Simulation summary

* Zn2HfO4 (Pnnm): DFT-r2SCAN E_form -2.5 eV/atom
* tetragonal TaMn₄Al₄Si₆ (I4/mmm): DFT-r2SCAN E_form -0.3 eV/atom
* tetragonal CrP₂N₅ (P4/nmm): r2SCAN+rVV10 E_form -0.3 eV/atom
* rhombohedral Pt₂WO₅ (R3̄m): DFT-r2SCAN E_form -1.2 eV/atom